Crystal	Space group	System	Functional	Remark	Result
ordered Cd0.875Zn0.125Se	P3m1	-	LAK	-	effective mass of electrons 0.13 m0
GdScTe2	R-3m	-	SevenNet-0 (machine-learned potential)	-	C44 44.20 GPa; Poisson's ratio ν_H in the Hill approximation 0.327; polycrystalline longitudinal elastic wave velocity v_l 3.621 km/s; aggregate shear-wave velocity V_S 1.835 km/s; Debye temperature from elastic constants 202.1 K
ordered Hf0.5Zr0.5Se2	P-3m1	(0001) in-plane biaxial strain of +0.75%	PET-OMat-S+D3(BJ) (machine-learned potential)	without LO-TO splitting	ω_max(Γ) 261 cm⁻¹
ordered CdS0.25Se0.75	Cm	-	PBE0@PBE	-	computed lowest direct bandgap 2.049 eV
ordered Sn0.25Ge0.75Te	Cm	-	r²SCAN	-	a-axis lattice constant 7.828 Å; b 4.258 Å; cell length c 14.38 Å; calculated density 6.014 g/cm^3; mean nearest-neighbour (NN) spacing 2.838 Å; β angle of the conventional unit cell 102.6 °
ordered Sc0.75In0.25N	Pm-3m	P = 20 GPa	MACE-MPA-0 (machine-learned potential)	-	cell volume per atom 11 Å³/atom
copper gallium tungsten oxide (CuGaW2O8)	P2	-1.2% strain applied along the [001] axis	r²SCAN	-	E_strain 1.108 meV atom⁻¹; longitudinal stress in uniaxial tension (+) or compression (−) -2.769 GPa
lead hafnium niobium oxide (Pb3HfNb2O9)	Cmmm	-	PBEsol	-	cell volume per atom 13 Å³/atom
Ge3Si3N8	R3	+3% shear strain between [0001] and [11-20]	HSE06@PBE	-	computed E_g 4.5 eV
β-Na3SbS4	-	P = 2 GPa	GLLB-SC	-	orientationally averaged effective hole mass (harmonic average) 1.000 m0
TlI	-	sheet	LDA	-	effective mass of electrons 0.21 m0
ordered RbCsSe1.5S1.5	Cm	-	PBE	-	average distance from the Cs site to its 8 nearest neighbors 3.700 Å
molybdenum vanadium sulfide (Mo3VS8)	P-6m2	-	PBEsol	-	near-Fermi-level density of states (DOS, window half-width ≈ 0.4 eV) 0.168 states/eV per atom; spin polarization near the Fermi level -17.63 %; maximum site-projected spin moment 0.685 μ_B
palladium platinum nickel silicide (PdPt3Ni4Si8)	Pm	P = 10 GPa	PBEsol	-	largest Si–ligand distance in the first coordination shell 2.778 Å; relative change in volume ΔV/V_0 -4.702 %
NiAs-type AuSn	-	-	PBEsol	-	near-Fermi-level density of states (DOS, window half-width ≈ 0.2 eV) 0.329 states/eV per atom; mean magnitude of the group velocity on the Fermi surface 11.50 10⁵ m/s
ordered AgGaS0.5Se1.5	P3m1	fixed In2Ga2SSe3 cell	PBE+D3(BJ)	-	mean nearest-neighbour (NN) spacing 2.495 Å; average distance from the Ag site to its 4 nearest neighbors 2.521 Å